Calculated properties

formula & space group & system & theory & remark & result \\
\hline
(Sb, Li) co-doped anatase TiO₂ (3 Sb_Ti + 1 Li_Ti in 16 f.u.) & - & most favorable arrangement found, C2 symmetry, no external stress & r²SCAN+rVV10 & not checked against measurements & mean bond distance around Ti 1.943 angstrom; minimum first-shell bond length R_min of Ti 1.811 angstrom; effective coordination number (ECoN) of Ti 5.8; largest titanium shift from the ideal position 0.16 angstrom; mean bond distance around Sb 1.967 angstrom; minimum first-shell bond length R_min of Sb 1.919 angstrom \\
amorphous organosilica (SiCOH) with a quarter of its siloxane linkages replaced by Si-CH₂-Si (represented by Si₃₂C₁₆O₄₈H₃₂) & - & reaction Si-C + CH3OH → Si-OCH3 + H-C of one molecule with one Si-C bond, at one 1.84 Å Si–C linkage selected for a low-energy final state, target Si bonded to 3 O and 1 C, leaving C to 2 H and 2 Si, with Si–C–X angles of 106°, 111° and 117° & r²SCAN on r²SCAN+rVV10 geometries & not checked against measurements; the glass is a bond-switching model & initial-state energy (molecule next to the bond) referenced to the free gas and the bare glass -0.36 eV \\
aqueous cleavage of the Si-N bond of Si(OH)₂F-NHSiH₃ (a cluster model of silicon nitride) by the HO₂⁻ anion with its O-O bond intact & - & 3 additional explicit water molecules, 1 M etchant, associative mechanism & DLPNO-CCSD(T)/CBS//B3LYP-D4 plus ωB97M-V/SMD solvation & this method missed its lab check; in ωB97M-V/SMD it lies below a neighboring minimum, so is no barrier from that side & G_rel of the 2nd TS (H transfer, 25 °C, reference: reactants at infinite separation) 9.8 kJ/mol \\
an extra F atom in amorphous Ru50Ta50 & - & mean over cells, no tunneling & PBEsol + harmonic transition-state theory on rescaled r²SCAN geometries and vibrations & not checked against measurements; a saddle's energy may be too low, if the glass itself settled; for H in metallic glasses such barriers are mostly above the measured ones; a learned potential made the glass; may be off by several orders of magnitude & log10 of the diffusion coefficient in m²/s at 25 °C -35.4; log10 of the diffusion coefficient in m²/s at 100 °C -29.6 \\
polar o-Hf₀.₅Zr₀.₅O₂ with 3.12% of the cations replaced by Sr and 1.56% of the O sites left vacant as compensation & - & ε = -2% (biaxial), (111) film, Zr₁₆Hf₁₅SrO₆₃ SQS supercell, uniform P reversal, oxygen moving across the cation planes via a Pbcm structure & PBEsol & not checked against measurements & barrier height for polarization switching 131.7 meV per formula unit; energy of the switched state relative to the initial state, with the dopant sites unchanged -0.3 meV per formula unit; c-axis spontaneous polarization, half the polarization change on switching 63.4 μC cm⁻² \\
a-HfO₂, initially bare, with O swapped for 2 Cl at 0.8 nm⁻² & - & recoil ejection of HfCl from the surface, Hf at z_top − 1.50 Å (z_top = highest atom), HfCl kicked as one unit along the outward normal with its shared ligands, bonded to the surface via 5 Hf-O and 1 Cl-Hf, A = 1.19 nm², T = 0 K, 20.46 eV recoil, single trajectory, fragment = kicked atoms + ligands that went with them − any that came off & r²SCAN molecular dynamics & a learned potential made the glass & drag-back force on the escaping fragment at 13.7 fs 5.49 eV/Å; drag-back force on the escaping fragment at 25.08 fs 5.01 eV/Å; drag-back force on the escaping fragment at 39.47 fs 4.50 eV/Å; drag-back force on the escaping fragment at 53.89 fs 3.06 eV/Å; drag-back force on the escaping fragment at 69.73 fs 4.77 eV/Å; drag-back force on the escaping fragment at 89.2 fs 6.54 eV/Å \\
the reaction Rh(hfac)(CO)2* → Rh(hfac)(CO)* + CO* on Rh(111) precovered with 23.5 B per nm² & - & 1.57 nm² cell, hfac: hexafluoroacetylacetonate & optB88-vdW//rev-vdW-DF2 & the same calculation in rev-vdW-DF2 missed its lab check on clean surfaces' barriers; the layer has a lower arrangement that the search missed; the barrier may be too high, as the path starts above the reactants' lowest state; the surface itself rearranges; the search may have missed a lower arrangement of the layer & TS energy vs. gas-phase reactant -2.88 eV; transition-state energy relative to that on the clean surface, both referenced to the gas phase 0.15 eV \\
amorphous SiO2 with 4.1 OH per nm² & - & band of the O-H stretch of hydrogen-bonded OH bonded to Si (the 3rd highest in wavenumber of 3 such; one mode per cell) at the reacting site after the step O-H* + SiMe3(OMe) → O-SiMe2(OMe)* + CH4, 1.5 nm² cell & rev-vdW-DF2 & such values missed their lab check in r2SCAN+rVV10; one small patch, and a learned potential made the glass; the product may have lower forms & harmonic wavenumber 3038 cm⁻¹ \\
molybdenum phosphide & P6̄m2 & Na hopping between interstitial positions & PBEsol on r²SCAN geometries & not checked against measurements & 3D migration barrier 0.76 eV; solution energy at the highest saddle point, relative to bulk Na 8.46 eV \\
HZO & Pc & complex formed by a La dopant on a Zr site and a F dopant on an O site (LaZr–FO), polar orthorhombic phase, Hf and Zr in alternate (001) planes, charge -1, spin 1/2, on the O site with 1 Hf and 2 Zr at a mean 2.11 Å, about C1 symmetry, nucleus: Hf with 7 O at 2.04 to 2.25 Å, 3.48 Å from the atom with the most spin & r²SCAN on HSE06 geometries & this charge is never the stable one & integrated spin magnetization in the atom's Voronoi volume 0.009 electrons \\
tungsten carbide & P6̄m2 & WC-type crystal, [101̄0] compressive loading, cell otherwise free to relax & PBEsol & not checked against measurements; in r2SCAN an instability sets in before the peak & compressive σ_ideal (Cauchy stress, first peak) 103.9 GPa; compressive engineering strain at peak stress 15.3 % \\
Fe replacing Ga near the interface of SiO₂ on the polar GaN surfaces & - & interface 1 (SiO₂ on Ga-polar GaN(0001)), 3.2 Å into the GaN & TASK & one site in one model & trap energy ET − EV for the 0/-1 transition, with respect to the GaN valence band 2.57 eV \\